Relaxed structures from a DFT study of the recoil ejection of F from the surface of initially bare Mo(110), then modified (added F: 3.6 per nm²)

They can include metastable forms, forms that only their symmetry keeps from distorting, and reference structures, such as a clean host or a free molecule. Many lattices were held, and may come from another functional. Learned potentials proposed many of the starting structures, and made any amorphous part.

A slab (3 F and 60 Mo atoms), relaxed in r2SCAN with the first 24 atoms held:
63
Lattice="10.4275 0 0 -3.7918 8.0437 0 0 0 24.3" pbc="T T F"
Mo 1.422 0.67 2
Mo 6.636 0.67 2
Mo -0.948 2.011 2
Mo 4.266 2.011 2
Mo 1.896 3.352 2
Mo 7.11 3.352 2
Mo -0.474 4.692 2
Mo 4.74 4.692 2
Mo -2.844 6.033 2
Mo 2.37 6.033 2
Mo 0 7.373 2
Mo 5.214 7.373 2
Mo 0 0 4.223
Mo 5.214 0 4.223
Mo 2.844 1.341 4.223
Mo 8.058 1.341 4.223
Mo 0.474 2.681 4.223
Mo 5.688 2.681 4.223
Mo -1.896 4.022 4.223
Mo 3.318 4.022 4.223
Mo 0.948 5.363 4.223
Mo 6.162 5.363 4.223
Mo -1.422 6.703 4.223
Mo 3.792 6.703 4.223
Mo 1.424 0.663 6.449
Mo 6.635 0.679 6.447
Mo -0.944 2.013 6.44
Mo 7.112 3.344 6.449
Mo 1.895 3.361 6.447
Mo 4.744 4.694 6.44
Mo -2.844 6.042 6.447
Mo 2.372 6.025 6.45
Mo 0.004 7.376 6.44
Mo 4.266 2.006 6.451
Mo -0.474 4.687 6.451
Mo 5.214 7.368 6.451
Mo -0.002 0.011 8.686
Mo 2.855 1.325 8.652
Mo 8.07 1.32 8.699
Mo 0.474 2.651 8.694
Mo 5.685 2.692 8.686
Mo -1.885 4.007 8.652
Mo 3.331 4.001 8.699
Mo 6.161 5.333 8.694
Mo 0.946 5.374 8.686
Mo -1.409 6.682 8.699
Mo 3.802 6.688 8.652
Mo 1.421 8.014 8.694
Mo 6.66 0.606 10.731
Mo 1.92 3.287 10.731
Mo 7.608 5.968 10.731
Mo 1.486 0.579 10.859
Mo 4.304 1.919 10.851
Mo -1.026 2.175 10.879
Mo 7.173 3.26 10.859
Mo -0.436 4.601 10.851
Mo 4.662 4.857 10.879
Mo 2.434 5.941 10.859
Mo 5.252 7.282 10.851
Mo -0.078 7.538 10.879
F -0.335 0.712 12.278
F 5.353 3.394 12.278
F 0.613 6.075 12.278
